Simulation summary

Task: estimate the DFT-r2SCAN result for tetragonal CaZnIn5 in P4/mmm.
Answer: room-temperature resistivity 14.5 μΩ cm

Q: What does DFT-PBEsol give for TaNiP in P63/mmc?
A: The room-temperature resistivity is 80.6 μΩ cm.

Q: What does DFT-PBEsol give for hexagonal ZrMoN2 in P-6 (remark: doubtful)?
A: The room-temperature resistivity is 40.3 μΩ cm.

Task: estimate the DFT-PBEsol result for CuAl5 in P-1.
Answer: room-temperature resistivity 5.4 μΩ cm

Q: What does DFT-r2SCAN give for monoclinic ordered Ta0.25Nb0.75 in P2/m?
A: The room-temperature resistivity is 22.9 μΩ cm.

Q: What does DFT-r2SCAN give for NiAs-type AuSn (+1% uniaxial strain along [11-20]) (remark: doubtful: the k-mesh, or the interpolation on it, may be too coarse)?
A: The room-temperature resistivity is 11.9 μΩ cm.
Experiment gives unstrained AuSn (nickel arsenide structure, P63/mmc) a resistivity of 10 μΩ cm (298 K, approximate).

Task: estimate the DFT-PBEsol result for Mo6RuCo in Pm-3 (on the lattice of V6RuCo) (remark: doubtful).
Answer: room-temperature resistivity 53.7 μΩ cm

Q: What does DFT-r2SCAN give for tetragonal Sr2AlO4 in I4/mmm (remark: doubtful)?
A: The room-temperature resistivity is 99.0 μΩ cm.

Q: What does DFT-r2SCAN give for rhombohedral Sc3N in R-3c (remark: doubtful)?
A: The room-temperature resistivity is 97.5 μΩ cm.

Task: estimate the DFT-PBEsol result for tetragonal Nb2VSi2 in P4/mbm.
Answer: room-temperature resistivity 50.0 μΩ cm

Task: estimate the DFT-PBEsol result for tetragonal NiSi2 in I4/mcm.
Answer: room-temperature resistivity 13.8 μΩ cm
When NiSi2 (phase not stated) is measured, the resistivity is 50 μΩ cm (approximate value).

Q: What does DFT-r2SCAN give for tetragonal Rh2PtSn in P4/mmm?
A: The room-temperature resistivity is 20.0 μΩ cm.

Q: What does DFT-r2SCAN give for Ta2V2CN3 in Pmm2?
A: The room-temperature resistivity is 36.8 μΩ cm.

Task: estimate the DFT-r2SCAN result for trigonal TaTi2W3C3 in P3m1.
Answer: room-temperature resistivity 29.5 μΩ cm

Q: What does DFT-PBEsol give for Pd3Cu in Pm-3m?
A: The room-temperature resistivity is 5.2 μΩ cm.

Task: estimate the DFT-PBEsol result for tetragonal YPd3P in I4mm.
Answer: room-temperature resistivity 31.1 μΩ cm